First-principles data

r²SCAN+rVV10 gives orthorhombic ZrSBr (Pmmn, orthorhombic) a volume of 24.2 Å^3/atom.
r2SCAN gives ZrTcGa (Imma) a volume of 16.8 Å^3/atom.